Calculated properties

According to DFT (r2SCAN), MnCo2As in Fm-3m has a plasma energy ħω_p of 4.96 eV, an RMS Fermi velocity of 6.28 ×10⁵ m/s, a ρ_0 × λ of 13.4 ×10⁻¹⁶ Ω m² and a charge-current spin polarization P_j of 100 %.
At the DFT (r2SCAN) level, SrMgAu10 in Pmmm, no. 47 shows a L* (CIELAB colour) of 83, an a* value of -1, a b* (CIELAB color) of 13 and a C* value in CIELAB color space of 13.
At the DFT (r2SCAN) level, LaAu4Ga in Cmcm, no. 63 shows an absorption cross section per unit volume of a small sphere in water from 400 to 700 nm of 25 μm²/μm³ and an absorption cross section per unit volume of a small sphere in water from 700 to 1350 nm of 3.9 μm²/μm³.
At the r2SCAN+rVV10 shifted to the HSE06 gap level, Cs3KBi2O5 in Cm, no. 8 shows an index of refraction at 589 nm along a principal axis tilted 10° from a of 1.86, a RI at 589 nm (close to the ab-plane normal) of 1.94 and a RI at 589 nm (along b) of 1.94.
According to DFT (r2SCAN), TiMnRh2 in Fm-3m, no. 225 has an average volume per atom of 14 Å³ per atom.
At the DFT (r2SCAN) level, Y2Zn2Sn in P4/mbm, no. 127 shows a zz component of the Sn electric-field-gradient tensor in its principal axis system of -8.22 ×10²¹ V/m² and a η of the EFG at Sn of 0.00.
At the hybrid DFT (HSE06) level, AsSe in P-3m1 shows a theoretical band gap of 0.1 eV. Experiment gives AsSe (amorphous) an optical gap of 2.0 eV (approximate).
At the r2SCAN with spin–orbit coupling level, Li4InBr5 in P3m1, no. 156 shows a band gap E_g including spin-orbit coupling (r2SCAN) of 1.61 eV.